DFT results

Formula; Case; Functional; Remark; Result
bare Cu(111); inhibitor layer of 1-hexyne (bound by BuCCH → C6H9* + ½ H2), 1.48 nm² cell; optB88-vdW//r2SCAN+rVV10; r2SCAN+rVV10 missed its lab check on layers' densities and losses; saturation coverage (until sites run out or further molecules gain over 0.8 eV less than the first) 6.1 molecules per nm²
non-crystalline Ga-Zn oxide of metal composition Ga:Zn = 1:2; "Zn atom (bonded to 5 O and 1 H; to 5 O without the defect; 1.80 Å from the defect) at interstitial H (charge -1; as H on metal; nearest metals Ga at 1.6 Å, Zn at 1.8 Å, Zn at 2.8 Å, Ga at 2.9 Å and Ga at 2.9 Å)"; r²SCAN; "not checked against measurements; a learned potential made the glass; usually not the lowest form at this charge; without the cell's charged background, about 0.2 eV higher per unit of positive charge; with the core hole its sign may differ"; "initial-state Zn 1s binding-energy shift (relative to its element's mean in the defect-free film) -0.13 eV; initial-state Zn 1s binding-energy shift (relative to the same atom without the defect) 0.26 eV"
the aqueous cleavage of the Ge-Si bond of GeH(SiH3)F-SiH3 (a cluster model of SiGe) by HF2⁻; 3 further explicit waters, etchant at 1 mol/L, associative path; PBE0-D3(BJ)/SMD//B3LYP-D4; "this method missed its lab check; no saddle was found, so a constrained structure stands in for it"; Gibbs energy of the second transition state relative to the separated reactants (Ge-Si breaks, 25 °C) 150.8 kJ/mol
CH3CH2O adsorbed on Mo(110) precovered with 2.7 CH2CHCH2 per nm²; 1.12 nm² cell; optB88-vdW//rev-vdW-DF2; the same calculation in rev-vdW-DF2 missed its lab check on clean surfaces; "formation energy (against CH4(g), H2O(g) and H2(g)) -0.04 eV; change in adsorption energy from the clean surface (positive if weaker) 0.23 eV"
Si-N bond breaking by aqueous N(CH3)4⁺/OH⁻ etchant in the Si nitride model cluster Si(NHSiH3)2(OH)-NHSiH3; 3 further explicit waters, etchant at 1 mol/L, its parts already together, associative path; LC-ωPBE-D3(BJ)/SMD//B3LYP-D4; this method missed its lab check; "Gibbs energy of the reactant complex relative to the separated reactants (25 °C) -14.5 kJ/mol; Gibbs energy of the first transition state relative to the separated reactants (Si-O forms, 25 °C) 46.1 kJ/mol; Gibbs energy of the first intermediate relative to the separated reactants (adduct, 25 °C) 17.0 kJ/mol; Gibbs energy of the second transition state relative to the separated reactants (H transfer, 25 °C) 45.7 kJ/mol; Gibbs energy of the second intermediate relative to the separated reactants (adduct, 25 °C) 41.5 kJ/mol; Gibbs energy of the product complex relative to the separated reactants (25 °C) -35.2 kJ/mol"
InGaZnO4 (amorphous, bare surface); "N atom (in C6H18N3Ti; bonded to 2 C and Ti) of reacted Ti(NMe2)4 (split into C6H18N3Ti (on O and Zn) and C2H6N (on Ga)), coverage 0.86 per nm²"; r2SCAN ΔSCF on r2SCAN+rVV10 geometries; "not checked against measurements; one small patch, and a learned potential made the glass; other products may be lower"; "core-level N 1s binding-energy shift (relative to N bonded to 2 C and Ti in gaseous Ti(NMe2)4) 1.74 eV; initial-state part of the N 1s shift (relative to N bonded to 2 C and Ti in gaseous Ti(NMe2)4) 2.62 eV; final-state (screening) part of the N 1s shift (relative to N bonded to 2 C and Ti in gaseous Ti(NMe2)4) -0.88 eV"
isomerization of cyclic CCHCHCHCH(ads) to CHCHCHCHC(ads) over Al/Rh-terminated RhAl (110); -; harmonic transition-state theory on r2SCAN+rVV10//rev-vdW-DF2; "the same calculation in rev-vdW-DF2 missed its lab check on barriers; the saddle has no imaginary mode on a rigid slab"; "log10 of the forward rate constant in s⁻¹ (200 °C) 1.9; log10 of the forward rate constant in s⁻¹ (300 °C) 3.8; log10 of the forward rate constant in s⁻¹ (400 °C) 5.2; log10 of the backward rate constant in s⁻¹ (300 °C) 7.1"
(11-21) twin boundary of TaN with the WC structure; -; r2SCAN + Landauer transport; "this method missed its lab check on pure metals' clean boundaries; sensitive to the cell, as the crystal has few channels"; "specific resistance 38.7 fΩ m²; mean electron reflection probability 56.0 %; Landauer conductance per area 0.01446 ×10¹⁵ S/m²"
the gas-phase reaction Zr(OH)3 → Zr(OH)2 + OH; -; a collision-limit estimate on PBE0-D3(BJ); "not checked against measurements; a ground state's spin is unsure"; "log10 of an upper bound on the high-pressure rate constant in s⁻¹ (200 °C) -43.7; log10 of an upper bound on the high-pressure rate constant in s⁻¹ (300 °C) -33.2; log10 of an upper bound on the high-pressure rate constant in s⁻¹ (400 °C) -25.8"
gaseous TaO(OMe)⁺; doublet, cation of: methoxooxotantalum; ωB97X-D3(BJ); -; "zero-point energy 1.234 eV; lowest harmonic wavenumber 103 cm-1; highest harmonic wavenumber 3205 cm-1"
polar orthorhombic (Pca21) ZrO2 with Y on 3.12% of the cation sites and Ta on 3.12% of the cation sites; stress-free, one quasi-random Zr30YTaO64 cell, single domain, axis 1 the long one and 3 along the polarization as counted from fluorite; LDA; not checked against measurements; "elastic constant C44 86 GPa; elastic constant C55 93 GPa; elastic constant C66 130 GPa"
gaseous Zr(NMe2)3(dmp); dmp: 3-dimethylaminopropyl; PBE0-D3(BJ); -; "dipole moment 3.16 D; HOMO energy -5.18 eV; calculated HOMO-LUMO gap 4.84 eV; zero-point energy 1078.2 kJ/mol; standard entropy at 298 K 668 J/(mol K); harmonic wavenumber of the strongest infrared band 2946 cm-1"
cyclo[C(CHCH3)CHCHCHCH](ads) + O(ads) → cyclo[C(CHCH2)CHCHCHCH](ads) + OH(ads) on Ir(211); -; optB88-vdW//rev-vdW-DF2; not checked against measurements; reaction energy (each species adsorbed separately) -0.20 eV
gaseous Si(iBu)Cl2; name: dichloro(isobutyl)silicon; ωB97X-D3(BJ); -; "Hirshfeld charge on the Si atom 0.28 e; Hirshfeld charge on the isobutyl ligand -0.01 e; Hirshfeld charge on each Cl atom -0.13 e; Hirshfeld spin population on the Si atom 0.67; Hirshfeld spin population on the isobutyl ligand 0.13; Hirshfeld spin population on each Cl atom 0.10"
SiH3SiH2* + SiH3* formation from Si3H8* on the (210) plane of TiSi with a terminating Si layer (unit cell edges b < c < a); -; RPBE//rev-vdW-DF2; it probably has a faster way to split; energy of the transition state relative to the gas-phase reactant -0.61 eV
substitutional fluorine impurity (F_O) in amorphous In-Ga-Zn-O of composition In:Ga:Zn = 1:3:2; at an O site originally bonded to Ga at 1.89 Å, Zn at 1.99 Å, Zn at 1.99 Å, Zn at 2.00 Å, Fermi level at the conduction band minimum, against ½F2 and ½O2; HISS; "a learned potential made the glass; not checked against measurements; one site in one model"; formation energy (charge +1) -0.18 eV
aqueous cleavage of the Si-O bond of Si(OH)2-O in the ring Si(OH)2O(Si(OH)2O) (a cluster model of strained SiO2) by water; 3 further explicit waters, in pure water, associative path; ωB97M-V/C-PCM//B3LYP-D4; this method missed its lab check; "Gibbs energy of the reactant complex relative to the separated reactants (25 °C) -4.6 kJ/mol; Gibbs energy of the first transition state relative to the separated reactants (Si-O forms, 25 °C) 10.4 kJ/mol; Gibbs energy of the first intermediate relative to the separated reactants (adduct, 25 °C) 11.1 kJ/mol; Gibbs energy of the second intermediate relative to the separated reactants (adduct, 25 °C) 15.8 kJ/mol; Gibbs energy of the product complex relative to the separated reactants (25 °C) -85.5 kJ/mol"
monoclinic P21/c ZrO2 co-doped with Gd (6.25%) and Ta (6.25%) on the cation sublattice; stress-free, one quasi-random Zr28Gd2Ta2O64 cell; r²SCAN; -; "mean static permittivity (at fixed strain) 20.7; lowest principal static permittivity (at fixed strain) 16.8; middle principal static permittivity (at fixed strain) 21.9; highest principal static permittivity (at fixed strain) 23.6"
conversion of HF and Si(OH)2(OSiH3)(CH2SiH3) to SiH3(OH) and SiF(OH)2(CH2SiH3) in an aqueous medium; undissociated molecules at 1 mol/L in pure water, no explicit solvent; LC-ωPBE-D3(BJ)/SMD//B3LYP-D4; "checked against only a few measurements; the continuum hydrates HF too weakly"; Gibbs energy of reaction at 25 °C -28.5 kJ/mol
P at the hcp Ru Σ13 (31-40)[0001] symmetric tilt boundary; one solute atom per 0.83 nm²; r²SCAN; "not checked against measurements; the host has moments that may be an artifact"; free-surface segregation energy from a substitutional site in bulk Ru (negative if bound) (solute at its most stable site on either fracture surface) -3.29 eV
neutral Tc atom interacting with a neutral Ba atom in vacuum; lowest electronic state found, relative to the separate atoms; scalar-relativistic ωB97M-V; not checked against measurements; "interaction energy (0.35 Å apart) 8926.8 eV; interaction energy (0.4 Å apart) 6161.0 eV; interaction energy (0.45 Å apart) 4445.2 eV; interaction energy (0.5 Å apart) 3295.3 eV; interaction energy (0.6 Å apart) 1872.3 eV; interaction energy (0.7 Å apart) 1083.2 eV"
ligand exchange reaction [Zn(H2O)6]²⁺ + NH3 → [Zn(NH3)(H2O)5]²⁺ + H2O in water; -; PBE0-D3(BJ)/SMD//B3LYP-D4 with 12 explicit outer waters; "the same calculation in ωB97M-V/SMD missed its lab check; the method's mean absolute error on like measurements is 2.2 log units"; log10 of the binding constant at 25 °C 5.4
amorphous HfO2 with 6.7 OH per nm²; "reaction [C5H7O2]* + Hf(MeCp)2Me(OMe) → Me* + [C5H7O2]Hf(MeCp)2(OMe)* (Hf(MeCp)2Me(OMe) = methoxo(methyl)bis(methylcyclopentadienyl)hafnium) at a full inhibitor layer of acetylacetone (enol) (bound by Hacac + OH* → C5H7O2* + H2O; 3.3 per nm²), 1.19 nm² cell, gas at 10 Pa"; transition-state theory on rev-vdW-DF2//r2SCAN+rVV10; "not checked against measurements; a product has no bond to the surface, and might desorb; an unconfirmed saddle; one patch of a glass that a learned potential made; the product can fall back, so it assumes a further step that takes 1 s; with estimated vibrations"; "log10 of the net rate per site in s⁻¹, ignoring competing reactions (150 °C) -22.8; log10 of the net rate per site in s⁻¹, ignoring competing reactions (250 °C) -19.3; log10 of the net rate per site in s⁻¹, ignoring competing reactions (350 °C) -18.1"
reaction Co(tmeda)Cl* + Al(CH3)2Cl2* → Co(tmeda)(CH3)Cl* + Al(CH3)Cl2* on Al/Co-terminated CoAl(110); tmeda: tetramethylethylenediamine; RPBE//rev-vdW-DF2; "a bond is so stretched that an adsorbate may be little more than its pieces; a pose with a barely broken bond is lower; the barrier may be far too high, as the path may not begin at the reactant's lowest pose; only an estimate, as no saddle converged"; activation barrier from the separately adsorbed reactants 2.87 eV